Computed values

With OFR2, we obtain for monoclinic Al2Pt7Ca3 (C2/m) a density of states within about 0.4 eV of the Fermi level of 0.431 states/eV per atom.
With DFT (r2SCAN), we obtain for the (110) surface plane of B2 neptunium arsenide (14.6-Å-thick slab) a density of states within about 0.2 eV of the Fermi level of 0.973 states/eV per atom, a spin polarisation near the Fermi level of 83.78 % and a largest spin moment on one atom of 3.985 μB.